[Ge(HO₂)(OH)₅]²⁻(aq) + H₂O₂(aq) ⇌ [Ge(HO₂)₂(OH)₄]²⁻(aq) + H₂O, ligand, in any protonation state: peroxide / r²SCAN-D4/SMD//B3LYP-D4 with 12 explicit outer waters (remark: not checked against measurements, and ωB97M-V/SMD's mean absolute error on binding constants is 1.8 log units) / common logarithm of the reaction equilibrium constant at 25 °C: 2.5
W_3/Si₀.₅Ge₀.₅(100)-(2×1) with each surface dimer atom capped by one H, lowest-energy configuration found, surface reaction allowed / DFT (PBEsol) (remark: the same calculation in r2SCAN+rVV10 missed its lab check; an atom lies within the surface; it reacts with the surface, and a lower structure may well be missing) / energy gain per atom on clustering of isolated adatoms (positive if clustering is favourable): 1.44 eV / ΔE per atom relative to bulk metal: 2.24 eV / average binding energy per atom of the supported cluster, free-atom reference (positive = bound): 6.90 eV
wurtzite aluminium nitride (P6₃mc, no. 186), phosphorus atom occupying an aluminum lattice site (P_Al), charge -1, spin 1/2, about Cs symmetry, nucleus: Al with 4 N at 1.87 to 1.90 Å, 5.81 Å from the atom with the most spin, mean of 2 alike / r²SCAN on HSE06 geometries (remark: this charge is never the stable one; rough, as it's sensitive to the k-mesh; the isotropic part lacks core polarization) / isotropic component of the aluminum-27 hyperfine interaction: 7.33 MHz / b(²⁷Al) = (A_∥ − A_iso)/2: 0.25 MHz
bare TiN (100) substrate, N atom (in C6H18HfN3; bonded to 2 C and Hf) of the adsorbed product of the step Hf(NMe2)4 → Hf(NMe2)3* + NMe2*, θ = 0.86 nm⁻² / PBEsol ΔSCF on r²SCAN+rVV10 geometries (remark: its lab check passed, but had no case like this; the program warned about the relaxation's electronic state; the product may have lower forms; the hole is probably overscreened in this small cell) / Fermi-referenced N 1s XPS binding energy calibrated to a single measured peak: 399.20 eV / XPS chemical shift of N 1s from the substrate component: 1.76 eV
SiHMe3 adsorbed on bare Pt(111), non-dissociative adsorption, θ = 0.94 nm⁻² / vdW-DF2 (remark: the same calculation in r2SCAN+rVV10 missed its lab check; at best metastable, as a reacted form is lower in r2SCAN+rVV10) / adsorption energy (negative if bound): -0.44 eV
monoclinic hafnium dioxide, oxygen self-interstitial (Oᵢ), lowest-energy configuration for each charge state / DD-r²SCAN (remark: not checked against measurements) / minimum principal component of the elastic dipole tensor for q = 0 (positive = expansive): 1.8 eV / intermediate eigenvalue of the elastic dipole tensor in charge state 0 (positive for lattice expansion): 4.6 eV / elastic dipole tensor, max. principal value (q = 0, > 0 for expansion): 6.5 eV
reaction of adsorbed Al(CH₃)₃F with adsorbed RuOF₃ to form adsorbed Al(CH₃)₂F and RuO(CH₃)F₃ on Ru(0001) / optB88-vdW//rev-vdW-DF2 (remark: the same calculation in rev-vdW-DF2 missed its lab check; a bond is so stretched that an adsorbate may be little more than its pieces; a pose with a barely broken bond is lower; the barrier may be far too high, as the path may not begin at the reactant's lowest pose; the path may not begin at the reactant's pose; only an estimate, as no saddle converged; a reactant or product has no intact minimum) / activation energy relative to the separately adsorbed reactants: 1.95 eV
an antiparallel bilayer of ZrSe2 sliding from AbC AcB to AbC BaC stacking, under a vertical pressure of 8 GPa, sites lettered from the bottom, anions in capitals / DFT (LDA) (remark: the same calculation in r2SCAN+rVV10 missed its lab check) / shear soliton width (Frenkel-Kontorova model): 2.09 nm